compound, theory, remark, forward activation barrier from the adsorbed reactant [eV]
CH₃C(CH₂)N* → CH₃C(CH)N* + H* on Mo(110), r2SCAN+rVV10//rev-vdW-DF2, the same calculation in rev-vdW-DF2 missed its lab check, 0.46
the reaction AlH* → Al* + H* on Ru(0001), r2SCAN+rVV10//rev-vdW-DF2, the same calculation in rev-vdW-DF2 missed its lab check, 0.04
dissociation step *Rh(CH₂CHCH₂)(CO) → *Rh(CO) + *CH₂CHCH₂ on the (111) facet of Rh, r2SCAN+rVV10//rev-vdW-DF2, the same calculation in rev-vdW-DF2 missed its lab check; DFT didn't follow the whole path; the slab's lower magnetic state isn't used, 0.16
F–Si bond scission of SiF* to F* + Si* over Ir(111), rev-vdW-DF2, this method missed its lab check, 2.05